First-principles data

Q: What does r2SCAN give for KIrS$_{2}$ (R$\bar{3}$m)?
A: The m$_{e}$* is 0.42 mₑ.

Q: What does PET-OMat-S (machine-learned potential) give for SrNi$_{2}$As$_{2}$ (I4/mmm)?
A: The ΔH$_{f}$ is -0.66 eV per atom.

Task: estimate the AM05 result for Lu$_{3}$RhNi$_{2}$ (P4/mmm) (lattice parameters set to Sc$_{3}$RhNi$_{2}$ values).
Answer: electronic DOS in a window of about ±0.2 eV centered on the Fermi energy 0.540 states/eV per atom

Q: What does HISS give for PbCl$_{2}$F (I4/mmm) (remark: doubtful: it includes the strain energy of another functional's geometry)?
A: The ΔE$_{mix}$ vs. Fm$\bar{3}$m PbF$_{3}$ and Fm$\bar{3}$m PbCl$_{3}$ is -7.515 meV atom⁻¹.

Q: What does PET-OMAD-S (machine-learned potential) give for AuAlS2 (I-42d) (remark: without LO-TO splitting)?
A: The maximum zone-center phonon frequency (no LO-TO splitting) is 434 1/cm.

Q: What does PBEsol give for InGa$_{2}$Se$_{2}$ (R3m)?
A: The bulk modulus K is 45 GPa.

Q: What does PBEsol give for CsAgCaTe$_{2}$ (I$\bar{4}$m2)?
A: The harmonic mean of the directional hole effective masses is 0.605 mₑ, the shear modulus (VRH average) is 10.31 GPa, the Hill-averaged Young's modulus is 26.22 GPa, the second-order elastic constant C$_{11}$ is 39.02 GPa and the second-order elastic constant C$_{12}$ is 13.11 GPa.

Task: estimate the PET-OMAD-S (machine-learned potential) result for AgInTe2 (P-4m2).
Answer: total energy with respect to the I$\bar{4}$2d structure 4.59 meV atom⁻¹

Task: estimate the PET-MAD-S 1.6 (machine-learned potential) result for K$_{2}$CuBr (Cmcm).
Answer: minimum optical phonon frequency ω$_{min}$ at the Γ point (imaginary modes negative) 34.96 1/cm

Q: What does PBEsol give for TaWTiC3 (R3)?
A: The theoretical E$_{gap}$ is 0.00 eV.

Q: What does HISS give for Si$_{6}$GeCSn$_{4}$ (C2) (remark: doubtful)?
A: The theoretical direct band gap is 0.416 eV.

Task: estimate the HSE06+BSE result for LuHAt$_{2}$ (P6$_{3}$/mmc) (under 4 GPa pressure).
Answer: refractive index at λ = 589 nm from the Bethe–Salpeter equation 2.964

Q: What does PBEsol give for Hf$_{3}$TiCN$_{3}$ (Pmmm)?
A: The cell volume per atom is 11.2 A^3/atom.

Q: What does HSE06+D3(BJ) give for InGa$_{2}$Te$_{2}$Se (Cm) ((001) plane strained biaxially by +1.5%)?
A: The theoretical E$_{gap}$ is 1.54 eV.

Q: What does r2SCAN give for RbTl$_{2}$CO$_{3}$F (P2$_{1}$/m) (remark: doubtful: the cell and its end members may not have kept one structure)?
A: The ΔE$_{mix}$ vs. P63/m Tl$_{3}$CO$_{3}$F and P63/m Rb$_{3}$CO$_{3}$F is -14.10 meV atom⁻¹.

Task: estimate the HSE06 result for Ni$_{4}$ZnCuAl$_{2}$ (Cmmm).
Answer: theoretical E$_{gap}$ 0.00 eV

Q: What does LDA give for KAuSe2 (P4/mbm)?
A: The theoretical E$_{gap}$ is 0.78 eV.

Task: estimate the r²SCANh result for Cs$_{2}$MoF$_{5}$ (P4/mmm) ((001) plane strained biaxially by -0.75%) (remark: not the ground state).
Answer: magnetic moment per atom 0.38 Bohr magnetons per atom

Task: estimate the r2SCAN result for La2Fe2Al2C (C2/m) (+1.6% biaxial strain in the (001) plane, other dimensions held) (remark: without LO-TO splitting).
Answer: maximum zone-center phonon frequency (no LO-TO splitting) 832 1/cm

Q: What does r2SCAN give for TiInSeS (R3m)?
A: The electronic DOS in a window of about ±0.2 eV centered on the Fermi energy is 0.537 states/eV per atom, the average Fermi velocity is 4.187 10⁵ m/s, the direction-averaged ω$_{p}$ is 3.600 eV, the Drude ħω_p (ab-plane component) is 4.258 eV, the ħω_p,c is 1.617 eV and the directionally averaged resistivity–mean free path product is 18.53 10⁻¹⁶ Ω m².

Task: estimate the MACE-MPA-0 (machine-learned potential) result for CaPdGe (P6$_{3}$/mmc).
Answer: shear modulus (VRH average) 25.73 GPa, Hill-averaged Young's modulus 66.67 GPa, second-order elastic constant C$_{11}$ 134.6 GPa, second-order elastic constant C$_{12}$ 68.45 GPa, second-order elastic constant C$_{13}$ 45.07 GPa and second-order elastic constant C$_{33}$ 39.79 GPa

Task: estimate the LDA result for Zr$_{6}$NiIn$_{2}$ (P$\bar{6}$2m).
Answer: electronic DOS in a window of about ±0.4 eV centered on the Fermi energy 1.202 states/eV per atom

Task: estimate the r2SCAN result for La$_{2}$SbSe (R$\bar{3}$m).
Answer: calculated density 6.239 g/cm^3, ⟨d$_{NN}$⟩ 3.151 Å, a 4.495 Å, unit-cell edge length c 21.84 Å and Sb-site bond length averaged over the 6 nearest neighbours 3.209 Å

Task: estimate the HSE06 result for ordered Mg$_{0.75}$Zn$_{0.25}$O (I$\bar{4}$2m).
Answer: theoretical direct band gap 4.487 eV